IrPtSi (F-43m) was studied in DFT (LDA), where its second-order elastic constant C44 equals 69.36 GPa, its ν_H equals 0.335, its isotropic aggregate V_P equals 5.088 km s⁻¹, its speed of sound (shear waves, polycrystal) equals 2.536 km s⁻¹ and its Debye characteristic temperature from elastic data equals 347.2 K.

Within DFT-HSE06, LaIrRh (Imma) (remark: without LO-TO splitting) is found to have a highest Γ-point phonon frequency of 220 cm^-1.

Within DFT-r2SCAN, YPdAg4 (R3m) (remark: without LO-TO splitting) is found to have a highest Γ-point phonon frequency of 268 cm^-1.

In4Al3N6As (R3m) was studied in PET-OMAD-S (machine-learned potential) (remark: without LO-TO splitting), where its highest Γ-point phonon frequency equals 778 cm^-1.

NiCo5 (P2/m) was studied in EAM (force field), where its bulk modulus B_0 equals 178 GPa.

Within DFT-PBEsol, AuSn2 (Pnnm) is found to have a N(E) within ~0.2 eV of E_F of 0.338 states/eV per atom, a Drude plasma energy ħω_p averaged over directions of 5.779 eV and a ρ_0λ averaged over transport directions of 15.25 10⁻¹⁶ Ω m².

In experiments on unstrained PbSe (NaCl type, Fm-3m), the zone-centre TO phonon is 44 cm⁻¹ (77 K). Within DFT-PBEsol, B1 lead(II) selenide (-3.6% uniaxial strain along [111], other dimensions held) (remark: without LO-TO splitting) is found to have a highest Γ-point phonon frequency of 74 cm^-1.

Y2PdGe (Amm2) was studied in OFR2, where its calculated band gap E_g equals 0.00 eV.

CdZnHg2SeTe3 (Cm) was studied in DFT-PBEsol, where its bulk modulus B_0 equals 45 GPa.

PbCdSnS3 (P3m1) (-1.5% biaxial strain in the (0001) plane) was studied in HISS, where its calculated lowest direct band-gap energy E_dir equals 1.150 eV, its E_strain equals 3.625 meV/atom and its average in-plane stress (tensile positive) equals -1.665 GPa.

Within MACE-MPA-0 (machine-learned potential), Sn8PbGe (P4/m) (remark: doubtful: it relaxed to a cell whose proportions differ from the given one's by over 8%) is found to have a bulk modulus B_0 of 51 GPa.

Cs2SeI4 (I4/mmm) (+2.4% biaxial strain in the (001) plane, other dimensions held) was studied in DFT-PBEsol, where its minimum optical phonon frequency ω_min at the Γ point (imaginary modes negative) equals 17.04 cm^-1, its average ε_∞ equals 3.770 and its n_avg (long-wavelength limit, mean over directions) equals 1.942.